With r2SCAN meta-GGA, we obtain for an In atom (bonded to 5 O; to 6 O without the defect; 2.60 Å from the defect) at an O vacancy with one H 2.6 Å away (charge -1; as H on metal; the missing O was bonded to 3 In and 1 Zn; the metals nearest to the vacant site are In at 1.8 Å, Zn at 2.3 Å, In at 2.3 Å, In at 2.6 Å and Zn at 2.8 Å) in amorphous In-Ga-Zn oxide (In:Ga:Zn = 2:1:3) (remark: not checked against measurements; a learned potential made the glass; it may ionize in a larger cell; metals trap two of the electrons, and in HSE06 such forms are almost never as stable as charge +1; without the cell's charged background, about 0.2 eV higher per unit of positive charge; with the core hole its sign may differ) an initial-state In 1s binding-energy shift (relative to its element's mean in the defect-free film) of 0.55 eV and an initial-state In 1s binding-energy shift (relative to the same atom without the defect) of 0.26 eV.
Calculations on an O vacancy with added H and Cl near the interface of SiO2 on Si(001) (model 2) (0.8 Å into the Si from interface 1) with HISS (remark: one site in one model; shallow levels aren't counted) yield a stable charge across the gap of Si of 0.00 e.
Calculations on an O atom (bonded to 2 In and 2 Zn; 2.63 Å from the defect) at an O vacancy (charge +2; the missing O was bonded to 2 In and 2 Zn; nearest metals In at 2.2 Å, Zn at 2.2 Å, In at 2.4 Å, Zn at 2.5 Å and Zn at 3.2 Å) in amorphous InZnO_x (In/Zn = 1/5) with LAK on r2SCAN geometries (remark: such values missed their lab check; a learned potential made the glass; the structure isn't a minimum in HSE06) yield a quadrupole coupling C_Q of ¹⁷O of 2.62 MHz.
Calculations on hydrogen interstitial defect in a-In-Sn-O, In/Sn = 5/1 (155-atom sample no. 2, Fermi level at the conduction band minimum, against ½H2) with HISS (remark: a learned potential made the glass; not checked against measurements; includes a lasting rearrangement of the glass) yield a formation energy at the most stable site (charge -1, as a hydroxyl beside two trapped electrons) of -0.26 eV.
Calculations on an O atom (bonded to 1 In, 2 Ga and 1 Zn; 2.61 Å from the defect) at interstitial H (charge -1; as H on metal; nearest metals Zn at 1.8 Å, In at 1.9 Å, Ga at 2.9 Å, Zn at 2.9 Å and In at 3.1 Å) in amorphous In-Ga-Zn-O (In:Ga:Zn = 1:4:1) with r2SCAN meta-GGA (remark: such values missed their lab check; a learned potential made the glass; usually not the lowest form at this charge) yield a quadrupole coupling C_Q of ¹⁷O of 1.16 MHz and a field-gradient asymmetry η of 0.63.
Calculations on a lead-for-aluminum substitution (Pb_{Al}) in Al₃YN₄ (space group Cm) (an ordered alloy, on the 2a site with 4 N neighbours at a mean 1.96 Å, in the growth that favours it most, with chemical potentials relative to the elements of 0 eV for Pb and -2.23 eV for Al) with r2SCAN with HSE06 band edges (remark: the host itself is unstable; the chemical potentials are unsure; not checked against measurements) yield a formation energy with Fermi level at valence band top (charge +1) of 0.58 eV, a formation energy with Fermi level at valence band top (charge 0) of 2.54 eV, a formation energy with Fermi level at valence band top (charge -1) of 4.58 eV, a formation energy with Fermi level at valence band top (charge -2) of 8.24 eV and a formation energy with Fermi level in mid gap of 2.43 eV.
Calculations on the band of the Si-O stretch of OH bonded to Si (mixed with the motion of the slab's own bonds; 2 modes per cell) at the reacting site after the step O-H* + Si(nPr)Cl3 → O-SiCl3* + C3H8 on low-cristobalite SiO₂(101) (single-silanol coverage: 4.9 nm⁻²) (1.6 nm² cell) with rev-vdW-DF2 (remark: such values missed their lab check in r2SCAN+rVV10; the product may have lower forms) yield a harmonic wavenumber (intensity-weighted mean) of 945 cm-1.
Calculations on the gas-phase dissociation YPhCl2 → YPhCl + Cl with PBE0-D3(BJ)//ωB97X-D3(BJ) (remark: not checked against measurements) yield a bond dissociation energy at 0 K of 5.29 eV.